DFT results

Within DFT (PBEsol), the band of the C-C stretch of CH3 bonded to C (mixed with the C-C stretch of CH2 bonded to C and Si; one mode per cell) at the reacting site after the step O-H* + Si(nPr)(OMe)3 → O-Si(nPr)(OMe)2* + MeOH on amorphous SiO$_{2}$ with a surface OH density of 4.1 nm⁻² (simulation cell of 1.5 nm²) (remark: such values missed their lab check in r2SCAN+rVV10; one small patch, and a learned potential made the glass; another conformer than in r2SCAN+rVV10; the product may have lower forms) is found to have a harmonic wavenumber of 1032 cm-1.